Sc₆Co₅ (I4/mmm, no. 139) was studied in DFT-PBEsol, where its bulk modulus equals 102 GPa. Within the study of doping limits (r²SCAN, against HSE06's band edges), Ti₂SnO₆ (P3̄1m, no. 162) is found to have a n-type doping limit below the conduction-band bottom of -0.39 eV and a p-type doping limit above the valence-band top of 1.64 eV. Within r²SCAN+rVV10, against HSE06's band edges, a fluorine interstitial in AuO (C2/m, no. 12) is found to have a defect's donor level, below the conduction-band bottom of 0.16 eV, a defect's acceptor level, above the valence-band top of 0.67 eV and a defect's deepest level, from the nearer band edge of 0.16 eV. Cd₂TeSe (P4̄m2, no. 115) was studied in DFT-HSE06, where its net magnetic moment equals 0.0 μB per atom. Within r²SCAN+rVV10, PrAsTe (Pnma, no. 62) is found to have a density of 6.89 g/cm³ and an energy above competing phases of -75 meV/atom. Within DFT-r2SCAN, NaAgGa₂O₄ (I4̄, no. 82) is found to have a formation energy of -1.7 eV per atom. xenotime ErPO₄ was studied in DD-r²SCANH (remark: 4f levels left out), where its theoretical band gap equals 10.0 eV. Bi₂MgO₄ (C2/m, no. 12) was studied in r²SCAN+rVV10, where its formation energy equals -1.8 eV per atom. a Cs₃Ca₂F₇(001) slab (I4/mmm, no. 139) was studied in r²SCAN+rVV10, where its surface energy equals 0.2 J/m². a LTO La₂NiO₄(001) slab was studied in r²SCAN+U, where its surface energy equals 1.0 J/m². A hydrogen interstitial in Sc₂InN (P6₃/mmc, no. 194) was studied in DFT-r2SCAN, where its binding energy of one added H atom equals 0.27 eV, its volume that one added H atom takes up equals 2.3 Å³ and its change of the cell's net moment with one H atom added equals 0.00 μB. Within r²SCAN+rVV10, the (20-1) surface of In31IrTe16Se32 (Cm) (remark: may be polar) is found to have a surface energy of 0.5 J/m². Within HSE06+D3, Ag2ZnSiS4 (I-4) is found to have a theoretical least direct gap of 3.10 eV, a theoretical band gap with spin-orbit coupling of 2.93 eV, a density of 4.51 g/cm³ and an energy above competing phases of -21 meV/atom. In the lab, Ag2ZnSiS4 (Pc) shows an optical gap of 3.28 eV. In the lab, Ag2ZnSiS4 (monoclinic, Pc) shows a density of 4.366 g/cm³ (calculated from X-ray cell). Y₆Cu₂Ag (Immm, no. 71) was studied in r²SCAN+rVV10, where its bulk modulus equals 57 GPa. Within r²SCAN+rVV10, La4Se2Br3 (P-3m1) is found to have a net magnetic moment of 0.0 μB per atom. Within DFT-r2SCAN, a Ba₄AuSi₃(001) slab (Pmm2, no. 25) is found to have an adsorption energy of whole H2 in r2SCAN of -0.16 eV. Within DFT-r2SCAN, Dy30O43(SO2) (P-1) (no spin) is found to have a volume of 14 Å³ per atom. Within r²SCAN+rVV10, Ca₃Pt₈Hg (R3m, no. 160) is found to have a formation energy of -0.8 eV per atom. Within DFT-r2SCAN, Nb3Be2B2 (Immm) is found to have an elongation of the equilibrium shape of 1.02, a flatness of the equilibrium shape of 1.05, a share of the equilibrium shape on its main form of face of 36 %, a mean surface energy of the equilibrium shape of 3.216 J/m², a formation energy of a 5 nm particle of -0.324 eV per atom and a sphericity of the equilibrium shape of 0.95. Within DFT-r2SCAN, a Li₃GdP₂(011̄1) slab (P3̄m1, no. 164) is found to have a surface energy of 0.7 J/m². Within r²SCAN+rVV10, Li₃Sc₅Te₈ (R3̄m, no. 166) is found to have a net magnetic moment of 0.0 μB per atom. Within PET-MAD, on structures that it relaxed and DFT didn't, the (0001) surface of Co2Ir3 (R-3m) (remark: on (0001), nearest to Ir) is found to have a barrier to splitting gaseous H2 by a learned potential, which relaxed the structures of 0.01 eV and a transition-state energy for splitting H2 by a learned potential, which relaxed the structures of 0.01 eV. TlSmTe2 (R-3m) was studied in r²SCAN+rVV10, where its formation energy equals -1.3 eV per atom. Dilute-limit Sc incorporation in Mo₃N₂ (R3̄m, no. 166) was studied in DFT-r2SCAN, where its heat of solution of Sc on Mo's site equals -2.70 eV, its heat of solution of Sc on Mo's site at saturation equals 0.59 eV and its change of volume by one atom of Sc on Mo's site equals 2.2 Å³.